DFT results

Crystal  Space group  Case  Method  Result  measured
monoclinic Al8Se5S3  No. 6  substitutional Sn on the Al site (site 7 of 8), 1 out of 16  PBE+D3(BJ)  lattice parameter along the a axis 6.339 angstrom; unit cell dimension b 3.662 angstrom; c 16.14 angstrom; average bond length at the dopant site (4 nearest neighbors) 2.642 angstrom; volumetric strain based on volume per atom -0.275 %  -
monoclinic GeSi2N4  No. 9  -  PBE  lattice parameter along the a axis 6.577 angstrom; unit cell dimension b 9.393 angstrom; c 5.721 angstrom  -
CoI2  P-3m1  -  rev-vdW-DF2  lattice parameter along the a axis 3.848 angstrom; c 6.246 angstrom; mass density 6.484 g/cm³; mean nearest-neighbor separation 2.652 angstrom; average interlayer distance d 6.246 angstrom  a = 3.96, c = 6.65 Å (CdI2 type), density = 5.68 g/cm³ (288 to 298 K)
orthorhombic potassium telluride  No. 71  +1% biaxial strain in the (110) plane  PBE  lattice parameter along the a axis 5.759 angstrom; unit cell dimension b 5.885 angstrom; c 8.322 angstrom  -
trigonal Ti2P  No. 157  -  PBEsol  lattice parameter along the a axis 6.554 angstrom; c 3.465 angstrom  -
TaNbN2  Pmma  Pb substituting for Nb, 1 in 8  PBE  lattice parameter along the a axis 5.649 angstrom; unit cell dimension b 3.005 angstrom; c 5.205 angstrom; average bond length at the dopant site (6 nearest neighbors) 2.441 angstrom; volumetric strain based on volume per atom 2.901 %  -
tetragonal Cs2HgF4  No. 139  substitutional S on the F site (next to 1 Hg), at a (001) biaxial strain of -1.5% (ordered structure's axes), site fraction 1/20  LDA  lattice parameter along the a axis 4.469 angstrom; c 14.45 angstrom; mean dopant–nearest-neighbour distance 2.309 angstrom; volumetric strain based on volume per atom 1.626 %  -
rhombohedral SnSi3  No. 160  -  PBEsol  lattice parameter along the a axis 4.033 angstrom; c 19.86 angstrom  -
orthorhombic PdNiGe2  No. 31  -  PBEsol  lattice parameter along the a axis 3.519 angstrom; unit cell dimension b 5.537 angstrom; c 5.978 angstrom; mass density 8.851 g/cm³; mean nearest-neighbor separation 2.405 angstrom; min. internuclear distance 2.397 angstrom  -
CdHg4Te5  F222  Ag substituting for Hg (site 1 of 2), 1 in 12  r2SCAN  lattice parameter along the a axis 6.528 angstrom; unit cell dimension b 6.580 angstrom; c 32.66 angstrom; average bond length at the dopant site (4 nearest neighbors) 2.771 angstrom; volumetric strain based on volume per atom -1.099 %  -
monoclinic CoNi3Si4  No. 6  substitutional Ge on the Si site (site 3 of 4), 1 out of 16  PBEsol  lattice parameter along the a axis 5.131 angstrom; unit cell dimension b 3.266 angstrom; c 5.628 angstrom; average bond length at the dopant site (8 nearest neighbors) 2.440 angstrom; volumetric strain based on volume per atom 0.691 %  -
rhombohedral Hf5CN4  No. 166  substitutional O on the N site (site 1 of 2), O doping level: 8.33%  PBEsol  lattice parameter along the a axis 3.197 angstrom; c 39.05 angstrom; average bond length at the dopant site (6 nearest neighbors) 2.342 angstrom; volumetric strain based on volume per atom 0.122 %  -
trigonal GaAlB2N4  No. 156  -  PBE  lattice parameter along the a axis 2.886 angstrom; c 9.505 angstrom  -
tetragonal gallium antimonide  No. 119  -  r2SCAN  lattice parameter along the a axis 5.470 angstrom; c 3.133 angstrom  -
monoclinic BaSrIn2O5  No. 9  substitutional Y on the Ba site, 1 out of 4  PBE  lattice parameter along the a axis 17.44 angstrom; unit cell dimension b 6.135 angstrom; c 5.969 angstrom; average bond length at the dopant site (8 nearest neighbors) 2.602 angstrom; volumetric strain based on volume per atom -0.522 %  -
hexagonal ZrNbN2  No. 187  -  PBEsol  lattice parameter along the a axis 3.041 angstrom; c 5.513 angstrom; mass density 7.977 g/cm³; mean nearest-neighbor separation 2.215 angstrom; min. internuclear distance 2.197 angstrom  -